DFT results

* SiH2(NEt2)2 adsorbed on amorphous Al2O3 with 7.2 F per nm², coverage 0.45 per nm², intact: r²SCAN+rVV10 (remark: not checked against measurements; one small patch, and a learned potential made the glass; the surface is metastable, as it has a lower form) adsorption energy E_ads (negative = exothermic) -1.88 eV
* magnesium aluminate spinel, Er_Mg defect, chemical potentials referenced to the elemental phases: rev-vdW-DF2 with HSE06 band edges (remark: the guest's 4f shell is frozen; not checked against measurements) defect formation energy E^f for a mid-gap Fermi level -0.17 eV, most stable charge state with the Fermi level at midgap 1 e
* lone Ni adatom on 1.5% biaxially compressed Al(111): r²SCAN+rVV10 closest Al separation at the diffusion saddle point (lowest-barrier hop) 2.24 Å, adatom height at the transition state of the easiest hop, relative to the clean surface's outermost atom 1.50 Å, Hirshfeld spin moment (absolute value) of the diffusing adatom at the top of the lowest hopping barrier 0.00 μ_B
* CH₃CH(CH₃)OH* → CH₃CH(CH₂)OH* + H* step on the (0001) facet of Ru precovered with 1.3 DMBD per nm², 1.59 nm² cell, dmbd: 2,3-dimethylbutadiene: harmonic transition-state theory on rev-vdW-DF2 (remark: this method missed its lab check on clean surfaces' barriers; any barrier to entering the layer is left out; may be too fast, as any rise to the separated fragments isn't counted) decadic logarithm of the reactive sticking coefficient at 300 °C in the absence of blocking by the layer -3.1
* wurtzite GaN [P63mc], As on N's site next to Mn on Ga's site, charge +1, spin 3/2, about Cs symmetry, nucleus: Ga with 4 N at 1.91 to 1.97 Å, 2.84 Å from the atom with the most spin, mean of 2 alike: HSE nuclear quadrupole coupling constant (NQCC) of gallium-69 -15.5 MHz, EFG asymmetry parameter η 0.89, net spin within the atom's Voronoi cell 0.004 electrons, s contribution to the site's PAW-sphere spin magnetisation 0.002 electrons, net p-electron spin within the atom's projector augmented-wave sphere 0.001 electrons, d-projected spin magnetization within the atom's PAW sphere 0.002 electrons
* zinc blende gallium arsenide [F4̄3m, no. 216], Fe_Ga defect, global-minimum configuration found for each charge state: r²SCAN relaxation volume at charge -1, Fermi level at the top of the valence band -1.2 Å^3, ΔV_rel (q = -1, EF = EC) -18.9 Å^3, ∂E^f/∂ε_biax, (001) plane, tensile ε > 0, q = -1, EF = VBM 6 meV/%, linear coefficient of E_f(ε) for uniaxial stress in the [110] direction, ε > 0 in tension, charge state -1, εF at the VBM 3 meV/%
* wurtzite AlN containing 8.33 at.% yttrium relative to total cations, (0001) film under +1% biaxial strain, one quasirandom Al₄₄Y₄N₄₈ supercell, lowest of the unconstrained polarization-reversal paths found, 48 f.u. reversed: DFT-LDA (remark: not checked against measurements) transition-state energy for polarization switching, relative to the initial polar state 69.9 meV per formula unit
* cuprite cuprous oxide, C_Cu defect: r²SCAN shortest C–O separation, defect charge -1 1.23 Å, off-center distance of the C dopant, charge state -1 0.39 Å
* gas-phase reaction WCl5 + Si(NH2)(OSiH3)3 → W(NHSi(OSiH3)3)Cl4 + HCl, second reactant: a molecular model of an amino group on oxide; surface modeled: silicon oxynitride: r²SCAN-D4//ωB97X-D3(BJ) (remark: not checked against measurements; strong spin-orbit coupling is left out) enthalpy of the doublet transition state relative to the separated reactants at 298 K -2.2 kJ mol⁻¹
* the reaction SiH3N(CH3)2* → SiH2N(CH3)2* + H* on Si-terminated CoSi2(111) precovered with 0.7 iPr-dad per nm², 1.49 nm² cell, iPr-dad: 1,4-diisopropyl-1,4-diazabutadiene: r²SCAN+rVV10//rev-vdW-DF2 (remark: the same calculation in rev-vdW-DF2 missed its lab check on clean surfaces' barriers; it may split as it lands; the saddle is mainly another motion than the bond's breaking) reaction barrier measured from the adsorbed reactant 0.52 eV
* amorphous ternary oxide containing indium and gallium in a mole ratio of 2 to 1, In atom (bonded to 5 O at 2.06 to 2.24 Å) (the higher in coupling of 2 such), pristine, quenched model 4: HSE06 on r²SCAN geometries (remark: such values missed their lab check, which had only other elements; a learned potential made the glass) ¹¹⁵In quadrupole coupling C_Q (eQV_zz/h) 348 MHz
* SiO₂ on the (001) surface of relaxed Si₀.₇₅Ge₀.₂₅, Ge dangling bond (backed by two Si and one Ge) (charge 0; spin moment 1 μB; 1.4 Å into the Si0.75Ge0.25 from the interface; nearest its centre are Ge at 0.0 Å, Si at 2.4 Å and Si at 2.4 Å) in a stack: PBEsol on HSE06 geometries (remark: atoms' shifts narrowly missed their lab check; one small model of the interface; the alloy is an ordered stand-in) Ge 2p ΔBE due to the defect (initial state, single atom, r = 0.0 Å from the defect centre) 0.09 eV, initial-state ΔBE(Si 2p) due to the defect (single atom, lower ΔBE of 2 site types 2.4 Å from defect center) 0.00 eV, defect-induced ΔEB(Si 2p) (initial state, one atom 2.4 Å from the defect center, higher of 2 distinct values there) 0.08 eV, Ge 2p ΔBE due to the defect (initial state, single atom, r = 2.4 Å from the defect centre) 0.04 eV, O 1s ΔBE due to the defect (initial state, single atom, r = 3.0 Å from the defect centre) 0.01 eV, O 1s ΔBE due to the defect (initial state, single atom, r = 3.1 Å from the defect centre) 0.02 eV